r2SCAN meta-GGA run on Ge at the Σ17 (530)[001] symmetric tilt grain boundary in bcc Mo, substituting for Mo 0.5 Å from the boundary plane, one solute atom per 0.87 nm² (remark: this method missed its lab check) finished: solute segregation energy, referenced to a substitutional site in bulk Mo (negative values favour segregation) = -0.67 eV